Computed values

Crystal; System; Method; Remark; Log10 of the rate of crossing the barrier in s⁻¹ (from the gas at 1 Torr, per free site, 25 °C); Log10 of the rate of crossing the barrier in s⁻¹ (from the gas at 1 Torr, per free site, 250 °C); Log10 of the rate of crossing the barrier in s⁻¹ (from the gas at 1 Torr, per free site, 600 °C)
Si(111), with one F on each top Si atom; "etch step (*Si)2SiF2 + HF(g) → (*Si)SiF3 + *SiH (HF breaking the Si-Si back bond; once the site has reacted with 1 F2), 1.15 nm² cell"; transition-state theory on HSE06-D3(BJ)//r2SCAN+rVV10; "r2SCAN+rVV10 missed its lab check on barriers; an adsorbed atom starts beneath the surface"; -17.4; -8.8; -4.2